Zr4S2Se3Te3 (space group P3m1, no. 156), I dopant on a Te site (site 3 of 3), 1 in 9; rVV10 (remark: doubtful: the moment doesn't fit the electron count, so bands are partly filled on this k-mesh); total spin magnetic moment of the cell: 0.796 Bohr magnetons; max. atomic spin moment m_s: 0.101 Bohr magnetons
MgSiO3 (space group C2/m); DFT-PBE (remark: doubtful); harmonic mean of the directional hole effective masses: 9.257 m_e
ordered HfSe0.75S1.25 (space group Cm, no. 8), two-dimensional crystal, 2 layers; PBE+D3(BJ); cleavage energy: 0.44 J m⁻²
Sc3InGa2N6 (space group C2, no. 5); DFT-PBE; electron effective mass: 0.56 m_e
YSc5In2N8 (space group R3m), C substituting for N (site 7 of 8), 1 in 24; optB88-vdW (remark: doubtful); total spin magnetic moment of the cell: 0.409 Bohr magnetons; max. atomic spin moment m_s: 0.088 Bohr magnetons
SrMgCuSb2 (space group P3m1, no. 156); DFT-PBEsol; volume per atom: 26.8 Å³/atom
CsRbGeF6 (space group F-43m, no. 216); DFT-PBE; volume per atom: 20.2 Å³/atom
CsKTeCl6 (space group F-43m, no. 216); GW (G₀W₀@PBEsol); calculated E_gap: 4.36 eV
SnPtTe4 (space group P2/m, no. 10), Ga dopant on a Sn site, 1 in 4; optB88-vdW (remark: doubtful: it includes the strain energy of another functional's geometry); substitution energy E_sub: -0.22 eV
ZrWAl6 (space group C2/m), under +1% of biaxial strain in the (001) plane ({101} on the underlying tetragonal axes); DFT-PBEsol; a: 9.490 angstrom; cell parameter along the b axis: 3.883 angstrom; c-axis length: 7.665 angstrom
MgV2O6 (space group Amm2), N substituting for O (1-fold site), 1 in 24; r2SCAN+rVV10; total spin magnetic moment of the cell: 1 Bohr magnetons; max. atomic spin moment m_s: 0.517 Bohr magnetons
ordered Mg0.25Zn0.75Te (space group P-43m, no. 215); PBE+D3; harmonic mean of the directional hole effective masses: 0.243 m_e; mixing enthalpy with respect to F-43m ZnTe and F-43m MgTe: 10.36 meV atom⁻¹
LaPd2Ge2 (space group I4/mmm, no. 139); DFT-PBEsol; volume per atom: 19.0 Å³/atom
ordered Sc0.25Al0.75N (space group Pm-3m, no. 221), neutral missing N atom (next to 6 Al), 32-atom cell, from the pure elements; DFT-PBE; formation energy: 5.34 eV
TiNbCo4 (space group F-43m, no. 216), Al dopant on a Co site, 1 in 16; r2SCAN+rVV10 (remark: doubtful); total spin magnetic moment of the cell: 18.5 Bohr magnetons
SrCaZrTiO6 (space group I-4, no. 82); DFT-PBEsol (remark: doubtful: it includes the strain energy of another functional's geometry); enthalpy of formation: -3.27 eV/atom